Calculations on Y4HfN5 [I4/m] with GAM yield a formation energy of -1.09 eV/atom.